Calculated properties

Formula	Symmetry	System	Theory	E_surf [J/m²]
Sr4PbSe5(100) surface	No. 87	19.6 Å film	hybrid DFT (HSE06)	0.45